Computed values

Compound & Space group & System & Method & Remark & Result \\
\hline
Si2CGe & R3m & B substituting for C (site 2 of 2), 1 in 8 & PBEsol & - & lattice constant a 3.407 Å; cell length c 36.07 Å; ⟨d⟩ from the doped site to its 4 NNs 2.026 Å; relative change in volume per atom 0.913 % \\
(110)-oriented zinc blende iron mononitride surface & - & 8.9 Å film & RPBE & doubtful: it includes the strain energy of another functional's geometry & surface formation energy 1.25 J/m^2 \\
Ge2As2O & Cmc21 & - & PBE & doubtful & ε(0) 16.0 \\
(111)-oriented copper surface & Fm-3m & 8.2 Å film & LDA (VWN) & - & DOS within ~0.2 eV of EF 0.330 states/eV per atom \\
(110)-oriented Heusler MnNi2Ge surface & Fm-3m & 6.1 Å film & LDA & - & magnetic moment per atom 1.09 μB/atom \\
Si6C5Ge & Cm & gallium incorporated on the silicon sublattice (Ga_Si) (site 2 of 6), 8.33% Ga & WC & - & DOS within ~0.4 eV of EF 0.058 states/eV per atom \\
PdIn2 & I4/mmm & (010) surface, 9.1 Å film & LDA & doubtful & DOS within ~0.2 eV of EF 0.482 states/eV per atom \\
(11-20)-oriented Pb2SnS2Te surface & P3m1 & 4.3 Å film & PBEsol & - & ionization potential (IP) 4.53 eV \\
Al5InGa2N8 & Cm & - & PBEsol & - & mean interatomic distance between indium and its 4 nearest neighbouring atoms 2.096 Å; mean interatomic distance between aluminum and its 4 nearest neighbouring atoms 1.905 Å \\
(010)-oriented ordered Sc0.75In0.25N surface & P21/m & 4.9 Å film & PBE & - & computed lowest direct bandgap 0.526 eV \\
(100)-oriented CoNiSi4 surface & C2/m & 6.2 Å film & PBE & doubtful: it includes the strain energy of another functional's geometry & surface formation energy 1.24 J/m^2 \\
InGaS3 & R3c & neutral gallium vacancy (V_Ga), 40-atom cell & optB86b-vdW & doubtful & net spin magnetization integrated over the cell 0.230 Bohr magnetons; maximum atom-resolved spin moment 0.030 Bohr magnetons \\